Simulation summary

At the r2SCAN+rVV10 level, BiHg4S2Cl5 (space group P21) shows a mean Bader charge (Bi) of 1.76 e, a mean Bader charge (Hg) of 0.56 e, a mean Bader charge (S) of -0.40 e and a mean Bader charge (Cl) of -0.64 e.
At the r2SCAN+rVV10 level, barium trisulfide (space group P21212) shows a mean Bader charge (Ba) of 1.52 e and a mean Bader charge (S) of -0.51 e.
At the r²SCAN level, Ba2NdAlO5 (space group P21) shows a mean Bader charge (Ba) of 1.55 e, a mean Bader charge (Nd) of 2.16 e, a mean Bader charge (Al) of 2.54 e and a mean Bader charge (O) of -1.56 e.
According to r2SCAN+rVV10, SnHSe2 (space group Pm) has a mean Bader charge (Sn) of 1.09 e, a mean Bader charge (H) of -0.02 e and a mean Bader charge (Se) of -0.53 e.
According to r2SCAN+rVV10, CsCdInI4 (space group P21/m) has a mean Bader charge (Cs) of 0.84 e, a mean Bader charge (Cd) of 0.79 e, a mean Bader charge (In) of 0.65 e and a mean Bader charge (I) of -0.57 e.
According to r²SCAN, Mg2ZrRh (space group I4/mmm) has a mean Bader charge (Mg) of 0.87 e, a mean Bader charge (Zr) of 0.54 e and a mean Bader charge (Rh) of -2.28 e.
According to r²SCAN, Ti4TaIn (space group C2/m) has a mean Bader charge (Ti) of 0.62 e, a mean Bader charge (Ta) of -1.23 e and a mean Bader charge (In) of -1.24 e.
At the r²SCAN level, Mg2Ag3Sn2 (space group Immm) shows a mean Bader charge (Mg) of 1.53 e, a mean Bader charge (Ag) of -0.83 e and a mean Bader charge (Sn) of -0.30 e.
At the r2SCAN+rVV10 level, Cs2MnS2 (space group Ibam) shows a mean Bader charge (Cs) of 0.77 e, a mean Bader charge (Mn) of 1.13 e and a mean Bader charge (S) of -1.34 e.
At the r²SCAN level, Gd3Ni7B2 (space group P63/mmc) shows a mean Bader charge (Gd) of 1.34 e, a mean Bader charge (Ni) of -0.47 e and a mean Bader charge (B) of -0.35 e.
According to r²SCAN, Ag6Al5 (space group P-1) has a mean Bader charge (Ag) of -0.69 e and a mean Bader charge (Al) of 0.83 e.
According to r2SCAN+rVV10, Ba4InI2Br (space group P2/m) has a mean Bader charge (Ba) of 1.21 e, a mean Bader charge (In) of -2.00 e, a mean Bader charge (I) of -0.94 e and a mean Bader charge (Br) of -0.96 e.
At the r2SCAN+U+rVV10 level, KTiCl3 (space group P1) shows a mean Bader charge (K) of 0.88 e, a mean Bader charge (Ti) of 1.51 e and a mean Bader charge (Cl) of -0.80 e.
According to r²SCAN, Sc2NiPt3Si4 (space group P-4m2) has a mean Bader charge (Sc) of 1.66 e, a mean Bader charge (Ni) of -0.23 e, a mean Bader charge (Pt) of -2.22 e and a mean Bader charge (Si) of 0.89 e.
According to r2SCAN+U, NiTi4O4(PO4)4 (space group P21/c) has a mean Bader charge (Ni) of 1.43 e, a mean Bader charge (Ti) of 2.46 e, a mean Bader charge (P) of 3.91 e and a mean Bader charge (O) of -1.34 e.
According to r²SCAN, Ir2TiSi (space group Cmcm) has a mean Bader charge (Ir) of -1.29 e, a mean Bader charge (Ti) of 1.58 e and a mean Bader charge (Si) of 1.01 e.